First-principles data

When C_i in diamond cubic silicon (charge +1, spin 1/2, about C2v symmetry, nucleus: Si with 1 C at 1.85 Å and 3 Si at 2.34 to 2.45 Å, 1.85 Å from the atom with the most spin, mean of 2 alike) is calculated with DFT-HSE06, the Voronoi spin population of the atom is 0.011 electrons, the spin-up minus spin-down s occupation in the atom's PAW sphere is -0.004 electrons, the local p-channel spin population (PAW-sphere projection) is -0.009 electrons and the atomic d spin population ρ_d (PAW sphere) is 0.011 electrons.